Simulation summary

1. ErBiCl6 in C2, no. 5, (001) face: r2SCAN+rVV10 (remark: 4f levels left out) ionization potential 8.0 eV